Calculated properties

Calculations on the (100) surface of Pt2Si in Pnma with r²SCAN yield a work function of 5.31 eV. Experiment gives Pt2Si (I4/mmm) a work function of 5.6 eV (approximate mid-value of reported values).
With PBE, we obtain for the (10-11) surface of La2Ac in P6/mmm a work function of 2.89 eV.
With PBE, we obtain for a (0 0 1)-oriented hafnium silicon selenide surface in No. 129 a work function of 4.66 eV.
Calculations on a (1 0 0)-oriented rock-salt scandium mononitride surface in No. 225 with PBE yield a work function of 3.52 eV.
With r²SCAN, we obtain for a (1 2 1)-oriented Dy$_{3}$Ag$_{4}$Ge$_{4}$ surface in No. 71 a work function of 4.17 eV.
Calculations on the (201) surface of IrGa in P213 with r²SCAN yield a work function of 4.63 eV.
Calculations on the (112) surface of Pt4AuInP in P4/mmm with r²SCAN yield a work function of 5.02 eV.
Calculations on a (1 1 0)-oriented LaAgC surface in No. 12 with r2SCAN+rVV10 yield a work function of 2.63 eV.